Calculated properties

Task: estimate the LAK on r²SCAN geometries result for an O atom (bonded to 1 In and 2 Zn; 2.83 Å from the defect) at interstitial H (charge -1; as H on metal; nearest metals Zn at 1.6 Å, Zn at 1.7 Å, In at 2.3 Å, Ga at 3.3 Å and Zn at 3.5 Å) in InGaZnO₄ in a low-density amorphous state at 5.53 g/cm³ (remark: such values missed their lab check; a learned potential made the glass; usually not the lowest form at this charge).
Answer: nuclear quadrupole coupling constant C_Q of ¹⁷O 4.06 MHz